Simulation summary

| Formula | Space group | Case | Theory | Remark | Result |
|---|---|---|---|---|---|
| NaSr₂CBr | P4mm | +1.5% strain applied along the [100] axis | PBE | - | DOS within ~0.2 eV of E_F 0.299 states/eV per atom; energy difference ΔE with respect to the unstrained lattice 0.363 meV atom⁻¹; σ_uniaxial (tensile > 0) 0.332 GPa |
| Lu₄In₄AlGaN₁₀ | Pm | - | r2SCAN | doubtful: it includes the strain energy of another functional's geometry | E_form -0.9 eV/atom |